1. O-covered TiN(111) (1 ML O in the sites the next N layer would occupy), 1/3 of the O carrying H, reaction C5H13O2Si* + H* → C3H8 + C2H6O2Si* at a full inhibitor layer of trimethoxy(propyl)silane (bound by Si(nPr)(OMe)3 + H* → SiC5H13O2* + CH4O; 1.8 per nm²), 1.62 nm² of surface per supercell: r2SCAN+rVV10 QTAIM charge of the reacting O atom at the transition state -1.27 e, QTAIM charge of the reacting H atom at the transition state 0.32 e, QTAIM charge of the reacting Si atom at the transition state 3.23 e, QTAIM charge of the reacting C atom at the transition state -0.58 e